Simulation summary

Task: estimate the HSEsol result for HfY$_{2}$MgO$_{6}$ in No. 148 (on the lattice of MgLa2HfO6).
Answer: calculated energy gap 5.7 eV

Q: What does PBEsol+SOC give for Cu$_{5}$Ni in No. 10?
A: The D(E) averaged from about 0.2 eV below to about 0.2 eV above E$_{F}$ is 0.435 states/eV per atom.

Q: What does revTPSS give for Rh$_{2}$RuHfB in No. 123?
A: The formation energy per atom is -0.7 eV/atom.

Task: estimate the DFT-PBEsol result for CuIrSr$_{2}$N$_{2}$ in No. 47.
Answer: lowest ω$_{opt}$(Γ) (< 0 if imaginary) 71.81 cm-1

Task: estimate the DFT-PBEsol result for Ba2GeSiN4 in I-4.
Answer: m$_{e}$* 1.37 mₑ

Q: What does DFT (LDA) give for vanadium diselenide in No. 160 (at 4 GPa)?
A: The calculated energy gap is 0.0 eV.

Q: What does HSE06+D3(BJ) give for ReWS$_{4}$ in No. 187 (remark: doubtful: the run may have ended in a false, metastable or unconverged electronic or spin state)?
A: The D(E) averaged from about 0.2 eV below to about 0.2 eV above E$_{F}$ is 0.408 states/eV per atom.

Q: What does HSEsol give for HfNi2Si2 in I4/mmm (remark: without LO-TO splitting)?
A: The highest-frequency Γ mode without LO–TO splitting is 523 cm-1.

Q: What does DFT-r2SCAN give for Ni$_{5}$Pt in No. 187 (+0.75% biaxial strain in the (0001) plane)?
A: The magnetic moment per atom is 0.7 μ_B/atom.

Q: What does DFT-r2SCAN give for TiVSi in No. 129?
A: The bulk resistivity at room temperature is 30 μΩ cm.

Q: What does PET-OMat-S (machine-learned potential) give for Pb$_{3}$As$_{4}$ in No. 215?
A: The G$_{Hill}$ is 18.48 GPa, the Hill-averaged Young's modulus is 44.11 GPa, the elastic constant C$_{11}$ is 41.79 GPa, the elastic constant C$_{12}$ is 15.12 GPa, the elastic constant C$_{44}$ is 22.99 GPa and the Hill-averaged Poisson ratio is 0.194.

Q: What does WC give for Zn$_{2}$InY$_{3}$ in No. 123?
A: The D(E) averaged from about 0.4 eV below to about 0.4 eV above E$_{F}$ is 0.783 states/eV per atom.

Q: What does DFT-HSE06 give for In$_{2}$GaAlP$_{3}$Bi in No. 8?
A: The calculated minimum direct band gap is 0.487 eV and the direction-averaged hole mass m$_{h}$ (harmonic mean) is 0.138 mₑ.

Task: estimate the rVV10 result for AuSI in No. 2 (remark: doubtful: it relaxed to a cell whose proportions differ from the given one's by over 8%).
Answer: cell volume per atom 29 Å³/atom

Q: What does rVV10 give for NiAlF6 in C2/m?
A: The formation energy per atom is -2.6 eV/atom.

Task: estimate the DFT-HSE06 result for ZnMg$_{5}$O$_{6}$ in No. 155 (-0.5% biaxial strain in the (0001) plane).
Answer: calculated energy gap 4.5 eV